First-principles data

* GeBi2Te4 [R-3m, No. 166], +2% (10-10) biaxial strain, out-of-plane dimension fixed: rVV10 electron effective mass 0.13 mₑ
* Ga6PAs5 [C2], +1% uniaxial strain along [100]: GLLB-SC electron effective mass 0.05 mₑ
* Ga5PAs3Sb [Imm2]: DFT-HSE06 electron effective mass 0.07 mₑ
* C16H6S6 [C2/c, No. 15], at a pressure of 3 GPa: r2SCAN+D3(BJ) electron effective mass 2.10 mₑ